According to DFT-r2SCAN, Ba2SrTeO6 [C2/m, no. 12] has an average Bader volume of Ba of 24.0 Å³, an average Bader volume of Sr of 15.2 Å³, an average Bader volume of Te of 8.4 Å³ and an average Bader volume of O of 14.6 Å³.
At the DFT-r2SCAN level, Sm2Co3Ge5 [Ibam, no. 72] shows an average Bader volume of Sm of 17.5 Å³, an average Bader volume of Co of 13.9 Å³ and an average Bader volume of Ge of 17.7 Å³.
At the r2SCAN+rVV10 level, stannite Cu2CdSiTe4 shows an average Bader volume of Cu of 16.9 Å³, an average Bader volume of Cd of 23.8 Å³, an average Bader volume of Si of 17.3 Å³ and an average Bader volume of Te of 36.4 Å³.
At the r2SCAN+rVV10 level, Sr2CaBiN [P4/mmm, no. 123] shows an average Bader volume of Sr of 19.8 Å³, an average Bader volume of Ca of 15.5 Å³, an average Bader volume of Bi of 56.2 Å³ and an average Bader volume of N of 21.1 Å³.
At the DFT-r2SCAN level, La3CoRu [P2_1/m, no. 11] shows an average Bader volume of La of 25.1 Å³, an average Bader volume of Co of 20.2 Å³ and an average Bader volume of Ru of 31.5 Å³.
At the r2SCAN+rVV10 level, Cs2OsCl4F2 [I4/mmm, no. 139] shows an average Bader volume of Cs of 36.4 Å³, an average Bader volume of Os of 13.0 Å³, an average Bader volume of Cl of 29.8 Å³ and an average Bader volume of F of 17.5 Å³.
At the DFT-r2SCAN level, ordered PdSn0.5Ge0.5 [P2_1/c, no. 14] shows an average Bader volume of Pd of 18.1 Å³, an average Bader volume of Sn of 19.2 Å³ and an average Bader volume of Ge of 15.7 Å³.
At the DFT-r2SCAN level, VCrFe6 [Pm-3, no. 200] shows an average Bader volume of V of 10.5 Å³, an average Bader volume of Cr of 11.4 Å³ and an average Bader volume of Fe of 12.6 Å³.